First-principles data

tetragonal Ni₄AuGa₃ [#123], neutral gallium vacancy (site 3 of 3), cell size N_atoms = 32 | r²SCAN+rVV10 | average DOS within approximately ±0.4 eV of the Fermi level 0.473 states/eV per atom
orthorhombic Sr₃CaFe₄O₁₂ [#38], neutral strontium vacancy (site 1 of 3), cell size N_atoms = 40 | DFT (r2SCAN) | average DOS within approximately ±0.4 eV of the Fermi level 0.205 states/eV per atom | spin polarization P close to the Fermi level -6.39 % | largest single-site spin moment (m_max) 3.187 μB
hexagonal Mn₅Si₃ [#193] | N12 | average DOS within approximately ±0.4 eV of the Fermi level 1.188 states/eV per atom
monoclinic InGa₃N₂As₂ [#8] | DFT-PBEsol | lowest zone-center optical phonon frequency (negative if imaginary) 30.53 cm-1
Ca2RhNiGe2 [P-4m2], Pt substituting for Rh, 1 in 4 | hybrid DFT (HSE06) (remark: doubtful: it includes the strain energy of another functional's geometry) | energy of substitution 0.0 eV
monoclinic Y₂Ni₆Al₃Tl [#12] | PET-OMat-S (machine-learned potential) | transverse acoustic velocity vT in polycrystalline form 2.812 km/s | Debye temperature from elastic constants 373.1 K
tetragonal Mg₂HfPd₉ [#123] | BEEF-vdW | average DOS within approximately ±0.4 eV of the Fermi level 0.771 states/eV per atom
trigonal PdAuSnBi (112̄0) [#156], 8.6 Å thick film | hybrid DFT (HSE06) | calculated VBM–CBM gap 0.0 eV
inverse spinel NiGa₂O₄ [#74], fluorine incorporated on the oxygen sublattice (next to 3 Ga and 1 Ni), substituted fraction x = 1/16 | hybrid DFT (HSE06) (remark: not the ground state) | energy of substitution 1.7 eV
triclinic CsAgRuBrCl₅ [#1] | DFT-PBEsol | total magnetic moment per atom 0.2 μB per atom
monoclinic Cs₂MnCl₄ [#12] | DFT-PBEsol | unit-cell edge length a 7.138 angstrom | b-axis lattice constant 7.138 angstrom | lattice constant c 9.062 angstrom
monoclinic RbZnI₃ [#12] | EV93 (remark: doubtful) | hole effective mass (harmonic mean over directions) 1.144 m_0
tetragonal Nb₂Pd (100) [#140], 12.6 Å thick film | DFT-PBEsol | E_vac − EF 4.2 eV
tetragonal HfPtPd₂ (100) [#139], 5.9 Å thick film | BEEF-vdW | E_vac − EF 4.5 eV
monoclinic Cd₃ZnS₃Te (010) [#8], 4.1 Å thick film | DFT (r2SCAN) | IP 6.2 eV
rhombohedral Na₂CdSnCl₆ [#146], neutral tin on the sodium site (site 2 of 2), cell size N_atoms = 30 | DFT (LDA) (remark: doubtful: the cell may not be fully relaxed) | largest single-site spin moment (m_max) 0.000 μB